Task: estimate the DFT (r2SCAN) result for tungsten on top of gallium phosphide (110).
Answer: interfacial energy 1.73 J m⁻²

Q: What does DFT (r2SCAN) give for Y3Ge5 on top of silicon(111)?
A: The interfacial energy is -0.247 J m⁻².

Task: estimate the DFT (r2SCAN) result for dicobalt silicide on top of beryllium telluride (110).
Answer: interfacial energy 1.73 J m⁻²

Q: What does DFT (r2SCAN) give for nickel monosilicide on top of indium arsenide (100)?
A: The interfacial energy is 1.30 J m⁻².

Task: estimate the DFT (r2SCAN) result for Sr5Si3 on top of silicon(100).
Answer: interfacial energy 0.216 J m⁻²

Q: What does DFT (r2SCAN) give for molybdenum on top of gallium phosphide (100)?
A: The interfacial energy is 1.27 J m⁻².

Task: estimate the DFT (r2SCAN) result for indium on top of SiGe(110).
Answer: interfacial energy 0.480 J m⁻²

Task: estimate the DFT (r2SCAN) result for Y on GaP(001).
Answer: interfacial energy -3.40 J m⁻²